How well do first-principles methods describe C2HN3 (Cmc21)?

Bulk modulus
- calculated, r2SCAN: 276 GPa
- expt.: 258 GPa (defect wurtzite)